Simulation summary

Compound; System; Theory; Remark; Apparent barrier (transition state vs. separated reactants) [eV]; Transition-state energy difference between the inhibited and uninhibited surfaces (inhibited − uninhibited, each at its best site) [eV]
clean W(110); "reaction AlMe3 → C3H8Al* + H* (by C-H scission; AlMe3 = trimethylaluminium) at a full inhibitor layer of (dimethylamino)trimethylsilane (bound by SiMe3(NMe2) → SiC5H14N* + ½ H2; 2.0 per nm²), slab cell with a surface area of 1.48 nm²"; optB88-vdW//r2SCAN+rVV10; "not checked against measurements; other bonds change too; the top may be a constrained point on the way into the layer"; -0.34; 0.87